When a C atom (bonded to 2 H, C and P) of intact adsorbed BuPO3H2 on hydroxylated monoclinic ZrO2(-111), with 4.5 bridging OH per nm² (coverage 0.75 per nm²) is calculated with PBEsol ΔSCF on r2SCAN+rVV10 geometries (remark: not checked against measurements; at best metastable, as a reacted form is lower), the core-level C 1s binding-energy shift (relative to C bonded to 2 H, C and P in gaseous BuPO3H2) is -0.89 eV.
We ran r2SCAN ΔSCF on r2SCAN+rVV10 geometries on a C atom (in C6H15O6Si; bonded to H, 2 O and C) of the adsorbed product of the step O-Si(OEt)3* + O3 → O-Si(OEt)2(OCHMe-OOOH)* (earlier: Si(OEt)4 binds at O-H and loses OEt as EtOH) on (101)-oriented α-cristobalite SiO2 with a single-silanol surface concentration of 4.9 × 10¹⁴ cm⁻² (coverage 0.61 per nm²) (remark: not checked against measurements; the product may have lower forms) and found that its C 1s binding energy shift relative to gas-phase Si(OC2H5)4 (C bonded to 2 H, O and C) is 2.13 eV, its initial-state part of the C 1s shift (relative to C bonded to 2 H, O and C in gaseous Si(OEt)4) is 2.82 eV and its final-state (screening) part of the C 1s shift (relative to C bonded to 2 H, O and C in gaseous Si(OEt)4) is -0.69 eV.
We ran r2SCAN ΔSCF on r2SCAN+rVV10 geometries on a C atom (bonded to 2 F and C, and to O of the surface) of intact adsorbed hexafluorobutadiene on clean monoclinic HfO2(001) slab (coverage 0.95 per nm²) (remark: not checked against measurements; the surface is metastable, as it has a lower form; at best metastable, as a reacted form is lower; a bond of the surface opens; less sure, as electrons probably drifted into a level that the hole pulls down) and found that its ΔEB(C 1s) relative to C coordinated by 2 F and one C in C4F6 gas is 0.59 eV and its relaxation contribution to the C 1s chemical shift, referenced to carbon bonded to 2 F and one C in the free C4F6 molecule is -0.91 eV.
When a C atom (bonded to 3 H and C; one of 6 alike) of intact adsorbed W(NtBu)2(NMe2)2 on bare Mo(110) (coverage 0.65 per nm²) is calculated with RPBE ΔSCF on r2SCAN+rVV10 geometries (remark: not checked against measurements; partly dissociated, with a bond stretched by over 18%; at best metastable, as a reacted form is lower), the core-level C 1s binding-energy shift (relative to C bonded to 3 H and C in gaseous W(NtBu)2(NMe2)2, after adding the adsorbate-free surface's work function) is -0.92 eV.
When a C atom (bonded to 3 H and C; one of 9 alike) of intact adsorbed Ta(NtBu)(NEt2)3 on clean β-Si3N4(0001) slab (coverage 0.67 per nm²) is calculated with r2SCAN ΔSCF on r2SCAN+rVV10 geometries (remark: not checked against measurements; the surface is metastable, as it has a lower form), the core-level C 1s binding-energy shift (relative to C bonded to 3 H and C in gaseous Ta(NtBu)(NEt2)3, a mean over 9 such atoms) is 0.76 eV, the initial-state part of the C 1s shift (relative to C bonded to 3 H and C in gaseous Ta(NtBu)(NEt2)3, a mean over 9 such atoms) is 1.71 eV and the final-state (screening) part of the C 1s shift (relative to C bonded to 3 H and C in gaseous Ta(NtBu)(NEt2)3, a mean over 9 such atoms) is -0.95 eV.
We ran r2SCAN ΔSCF on r2SCAN+rVV10 geometries on a C atom (in a molecule with no bond to the surface; bonded to 2 C and S) of intact adsorbed PhSH on hydroxylated α-Al2O3(0001), with 15.3 bridging OH per nm² (coverage 0.73 per nm²) (remark: not checked against measurements) and found that its core-level C 1s binding-energy shift (relative to C bonded to 2 C and S in gaseous PhSH) is -1.10 eV, its initial-state part of the C 1s shift (relative to C bonded to 2 C and S in gaseous PhSH) is -0.27 eV and its final-state (screening) part of the C 1s shift (relative to C bonded to 2 C and S in gaseous PhSH) is -0.83 eV.
We ran RPBE ΔSCF on r2SCAN+rVV10 geometries on a C atom (bonded to 2 H, N and C) of intact adsorbed HNEtMe on (2×2)-O/Ru(0001) (0.25 ML, hcp hollow) (coverage 0.99 per nm²) (remark: not checked against measurements) and found that its core-level C 1s binding-energy shift (relative to C bonded to 2 H, N and C in gaseous HNEtMe, after adding the adsorbate-free surface's work function) is -0.80 eV.